First-principles data

Task: estimate the PBEsol result for C interstitial at the asymmetric Σ27 (1 -4 1)/(-11 -4 5) grain boundary in bcc Mo (θ = 35.4°) (site at rank 28 of 67 in descending stability according to a machine-learned interatomic potential, solute atoms per area 0.79 nm⁻²) (remark: not checked against measurements).
Answer: ΔE_seg (reference: solute at its most stable site in bulk Mo, negative = favourable) -1.12 eV